Simulation summary

(0 1 0) Zn₂MgTeSe₂ surface [Cmc2₁]
functional: r2SCAN+rVV10
γ_surf: 0.46 J m-2

(101̄0) PbZr₂ surface [P6₃/mmc]
functional: DFT (r2SCAN)
γ_surf: 1.43 J m-2

AgInGeS4 [Pna21], (110) surface
functional: DFT (r2SCAN)
γ_surf: 0.30 J m-2

(1 2̄ 0) ReMo₅CuCa₁₇O₃₆ surface [P1]
functional: DFT (r2SCAN)
remark: may be polar
γ_surf: 0.95 J m-2

Li7GaNb8O16 [P-3m1], (0001) surface
functional: DFT (r2SCAN)
γ_surf: 0.32 J m-2

Nb(SeO3)F3 [P3], (0001) surface
functional: r2SCAN+rVV10
remark: may be polar
γ_surf: 0.65 J m-2

(1 1 0) Ir₂CdSe₄ surface [Fd3̄m]
functional: DFT (r2SCAN)
remark: may be polar
γ_surf: 0.99 J m-2

(101̄0) Ga₃CuNi surface [P3m1], spin-restricted
functional: DFT (r2SCAN)
γ_surf: 1.14 J m-2